Calculated properties

crystal & symmetry & theory & formation energy from the elements [eV per atom] \\
\hline
MgInGaTe4 & I-4 & r²SCAN+rVV10 & -0.59 \\
tetragonal SrY$_2$Te$_4$ & #122 & r²SCAN+rVV10 & -1.72 \\
orthorhombic K$_2$BaTe$_2$ & #19 & rev-vdW-DF2 & -1.24 \\
orthorhombic Be$_{18}$Hf$_{18}$TiTe$_{18}$ & #25 & r²SCAN+rVV10 & -0.62 \\
BaCaZn2Ga2O7 & Pc & r²SCAN & -2.31 \\
monoclinic Cs$_2$LiAlTe$_2$Br$_2$ & #13 & r²SCAN+rVV10 & -1.44 \\
cubic Ba$_3$SrPt$_3$Si$_{20}$ & #223 & r²SCAN & -0.41 \\
NaSnP & P21/c & r²SCAN+rVV10 & -0.30 \\
ZrTiGeO6 & P321 & PBEsol & -2.77 \\
SrCaCoAlO5 & P212121 & r²SCAN & -2.69 \\
triclinic Li$_2$Cu$_2$Mg$_2$PH$_4$Cl$_9$ & #1 & r²SCAN & -1.25 \\
La2Cu9Ti8Ru4O36 & Immm & r²SCAN & -2.15 \\